Simulation summary

| Compound | Space group | System | Theory | Remark | Result | measured |
|---|---|---|---|---|---|---|
| Sc3GaO6 | R3 | on the lattice of In3GaO6 | DFT (PBE) | - | directionally averaged hole effective mass (harmonic mean) 1.162 m_e | - |
| Zn4SSe2Te | P3m1 | - | PBE+D3(BJ) | - | directionally averaged hole effective mass (harmonic mean) 0.269 m_e | - |
| ZrTi3O8 | C222 | +3% [001] uniaxial strain | r2SCAN meta-GGA | doubtful | directionally averaged hole effective mass (harmonic mean) 2.326 m_e | - |
| InAlO3 | C2/m | - | WC | doubtful | directionally averaged hole effective mass (harmonic mean) 4.517 m_e | - |
| MgCd3S2Se2 | Amm2 | biaxially strained by -1.2% in the (010) plane | DFT (PBEsol) | - | directionally averaged hole effective mass (harmonic mean) 0.287 m_e; E_strain 2.064 meV/atom; average in-plane normal stress (+ tensile, − compressive) -0.972 GPa | - |
| Li2BiSbO6 | R3 | - | DFT (PBE) | doubtful | directionally averaged hole effective mass (harmonic mean) 3.272 m_e | - |
| α-HgI2 | - | - | rVV10 | - | directionally averaged hole effective mass (harmonic mean) 0.358 m_e; shear modulus (VRH average) 5.20 GPa; Young's modulus (Voigt–Reuss–Hill average) 14.19 GPa; C11 30.81 GPa; C12 7.90 GPa | shear modulus 5.85 GPa (tetragonal, 293 K, Hill average of single-crystal elastic constants, ultrasonic pulse); HgI2 (phase not stated): hole mass 1.025 m_e (in the basal plane, polaron mass, at 5 K or lower, cyclotron resonance) |
| TiSiC2 | Cm | biaxially strained by +0.8% in the (001) plane | r2SCAN meta-GGA | - | directionally averaged hole effective mass (harmonic mean) 0.904 m_e | - |
| Na3Cl2I | P-3m1 | - | DFT (PBE) | - | directionally averaged hole effective mass (harmonic mean) 0.785 m_e; shear modulus (VRH average) 11.71 GPa; Young's modulus (Voigt–Reuss–Hill average) 29.53 GPa; C11 35.71 GPa; C12 13.19 GPa | - |
| CdMg3SSe3 | R3m | - | DFT (PBEsol) | - | directionally averaged hole effective mass (harmonic mean) 0.467 m_e | - |
| Bi2FeAlO6 | R3 | - | DFT (PBEsol) | doubtful | directionally averaged hole effective mass (harmonic mean) 4.553 m_e | - |
| Pb3STe2 | I4/mmm | - | DFT-LDA | doubtful: the gap is so narrow that the bands may be inverted | directionally averaged hole effective mass (harmonic mean) 0.117 m_e | - |
| Li2GaAlO4 | C2/m | - | DFT-LDA | doubtful | directionally averaged hole effective mass (harmonic mean) 1.148 m_e | - |
| Ge2HfSiN4O2 | P1 | +2% [010] uniaxial strain | DFT (PBE) | - | directionally averaged hole effective mass (harmonic mean) 3.147 m_e; E_strain 2.243 meV/atom; longitudinal stress in uniaxial tension (+) or compression (−) 2.486 GPa | - |
| LaBiFe2O6 | R3 | - | DFT-LDA | doubtful | directionally averaged hole effective mass (harmonic mean) 3.128 m_e | - |
| NaLiNb2O6 | R3 | - | DFT (PBE) | - | directionally averaged hole effective mass (harmonic mean) 2.546 m_e | - |
| MgSiO3 ilmenite | - | - | DFT (PBE) | doubtful | directionally averaged hole effective mass (harmonic mean) 2.474 m_e | - |
| cubic perovskite CsCdF3 | Pm-3m | +1% biaxial strain in the (001) plane | r2SCAN meta-GGA | doubtful | directionally averaged hole effective mass (harmonic mean) 1.012 m_e | - |
| tetragonal Ruddlesden-Popper Sr3Hf2O7 | I4/mmm | +0.8% biaxial strain in the (001) plane | DFT (PBE) | - | directionally averaged hole effective mass (harmonic mean) 1.470 m_e; E_strain 1.741 meV/atom; average in-plane normal stress (+ tensile, − compressive) 2.252 GPa | - |
| CdZn5STe5 | P3m1 | - | r2SCAN+D3(BJ) | - | directionally averaged hole effective mass (harmonic mean) 0.346 m_e | - |
| polar orthorhombic ZrO2 | - | biaxially strained by -1% in the (001) plane | WC | - | directionally averaged hole effective mass (harmonic mean) 2.037 m_e | - |
| CdZn3S4 | P3m1 | - | TPSS | - | directionally averaged hole effective mass (harmonic mean) 0.521 m_e | - |
| hexagonal diamond Si | P63/mmc | +1.6% uniaxial strain along [0001] | GFN1-xTB (tight binding) | - | directionally averaged hole effective mass (harmonic mean) 0.382 m_e; E_strain 2.652 meV/atom; longitudinal stress in uniaxial tension (+) or compression (−) 2.398 GPa | unstrained Si (Fd-3m): hole mass 0.5 m_e (density-of-states) |
| InPb2NbO6 | P4/mmm | - | DFT (PBEsol) | doubtful | directionally averaged hole effective mass (harmonic mean) 0.651 m_e | - |
| Sc2GaAlO6 | R3 | ε_biax = +3% in the (0001) plane, all other strains zero | DFT-LDA | doubtful | directionally averaged hole effective mass (harmonic mean) 1.116 m_e | - |
| AlGaZnO4 | R3m | -1.5% [11-20] uniaxial strain | DFT (PBE) | doubtful | directionally averaged hole effective mass (harmonic mean) 1.216 m_e | - |
| W4SeS7 | Cm | ε_biax = -2.4% in the (100) plane, all other strains zero | DFT (PBE) | - | directionally averaged hole effective mass (harmonic mean) 0.727 m_e | - |
| Na4H3F | Pm-3m | -1% [110] uniaxial strain | DFT (PBEsol) | doubtful | directionally averaged hole effective mass (harmonic mean) 1.402 m_e | - |
| BaCaW2O8 | I-4 | at 5 GPa | DFT-LDA | doubtful | directionally averaged hole effective mass (harmonic mean) 2.198 m_e | - |
| TiSiO4 | I41md | biaxially strained by -1.5% in the (100) plane | DFT (PBE) | - | directionally averaged hole effective mass (harmonic mean) 1.671 m_e; E_strain 8.453 meV/atom; average in-plane normal stress (+ tensile, − compressive) -9.787 GPa | - |
| Cd5ZnS5Se | P2 | +3% [001] uniaxial strain | r2SCAN meta-GGA | - | directionally averaged hole effective mass (harmonic mean) 0.343 m_e; E_strain 2.363 meV/atom; longitudinal stress in uniaxial tension (+) or compression (−) 1.131 GPa | - |
| In2GeSiO7 | Cm | - | PBE+D3(BJ) | doubtful | directionally averaged hole effective mass (harmonic mean) 2.324 m_e | - |